Computed values

cubic AlTi3N in Pm-3m, biaxially strained by +0.75% in the (001) plane by WC → strain energy E_s 0.497 meV atom⁻¹, mean biaxial stress (tension positive) 1.233 GPa